formula & symmetry & case & method & result & measured \\
\hline
InRbCsBr$_{5}$ & Pmmm, #47 & - & PET-MAD-S 1.6 (machine-learned potential) & volume per atom 39.9 A^3/atom & - \\
zincblende BeSe & - & - & DFT-r2SCAN & a-axis length 5.162 Å; crystal density 4.248 g/cm^3; mean distance to the closest neighbouring atom 2.235 Å; average distance between Be and its 4 nearest neighbours 2.235 Å & a = 5.14 Å (cF8), density 4.32 g/cm³ (zincblende, calculated density) \\
NbSi$_{7}$C$_{8}$ & P$\bar{4}$m2, #115 & V$_\text{Nb}^{0}$ defect, 64-atom supercell & DFT-r2SCAN & DOS within ~0.4 eV of E$_{F}$ 0.128 states/eV per atom & - \\
In$_{5}$Cu$_{3}$Ni$_{2}$ & Cm, #8 & - & DFT-r2SCAN & computed E$_{gap}$ 0.00 eV & - \\